Calculated properties

At the r²SCAN level, monoclinic N2 Zr5 [C2/c] shows a unscreened plasma energy of free electrons of 2.17 eV, a least unscreened plasma energy over polarisations of 2.02 eV, a lowest plasmon of 16.79 eV, a sunlight absorbed by an opaque piece of 46 %, a daylight through a 10 nm film of 30 % and a width of hyperbolic range of 0.00 eV.
According to r2SCAN+rVV10, orthorhombic Pd3 Sb3 Sr2 [Immm] has a states at the Fermi level per eV per atom of its element (Sr 4d) of 0.19, a states at the Fermi level per eV per atom of its element (Pd 4d) of 0.21, a states at the Fermi level per eV per atom of its element (Sb 5s) of 0.025 and a states at the Fermi level per eV per atom of its element (Sb 5p) of 0.33.
According to r²SCAN, ScNiRhIr [Pmmm] has a mean Bader basin volume (Sc) of 8.9 Å³, a mean Bader basin volume (Ni) of 12.1 Å³, a mean Bader basin volume (Rh) of 16.5 Å³ and a mean Bader basin volume (Ir) of 18.9 Å³.
According to r²SCAN, cubic Ir1 Ni7 [Fm-3m] has a formation energy of 0.01 eV/atom.
According to r²SCAN, Na2Ca3Ta2O9 [R32] has an electron effective mass of 0.88 m_e.
At the r²SCAN level, LaInAl [P-6m2] shows an electrons per atom (filled shells, In 5p) of 2.3, a band centre from the Fermi level (filled shells, In 5p) of -2.03 eV, an electrons per atom (filled shells, Al 3p) of 2.2 and a band centre from the Fermi level (filled shells, Al 3p) of -2.07 eV.
At the r2SCAN+rVV10 level, monoclinic As5 Au1 La6 [C2/m] shows a permittivity at 633 nm (ε1) of 9.8 and a permittivity at 633 nm (ε2) of 13.
According to r²SCAN, BaPtSi3 [I4mm] has an elastic constant (C11) of 168 GPa, an elastic constant (C12) of 62.5 GPa, an elastic constant (C13) of 60.9 GPa, an elastic constant (C33) of 161 GPa, an elastic constant (C44) of 66.9 GPa and an elastic constant (C66) of 54.9 GPa.
According to r2SCAN+rVV10, monoclinic Cl6 Gd1 Tb1 [C2] has a site moments without the 4f moments of Tb (Gd) of 6.95 μB.
According to r²SCAN, orthorhombic Mg5 Ti1 Zn6 [Cmmm] has an elastic constant (C11) of 137 GPa, an elastic constant (C12) of 5.7 GPa, an elastic constant (C13) of 60.0 GPa, an elastic constant (C22) of 127 GPa, an elastic constant (C23) of 59.1 GPa and an elastic constant (C33) of 78.5 GPa.
According to r2SCAN+rVV10, Rb3Bi3UTe8 [R-3m] has an electron density of states mass of 3.3 m_e, an effective density of conduction states at 300 K of 1.5e+20 per cm³, a distance to the next conduction band of its spin of 0.00 eV, a hole mass of 14 m_e, a hole density of states mass of 12 m_e and an effective density of valence states at 300 K of 1.1e+21 per cm³.
According to r2SCAN + spin-orbit coupling, tetragonal Cl2 F2 Hg1 Rb2 [I4/mmm] has a valence spin splitting of 0.00 meV, a valence spin splitting coefficient α of 0.00 eV Å, a conduction spin splitting of 0.00 meV and a conduction spin splitting coefficient α of 0.00 eV Å.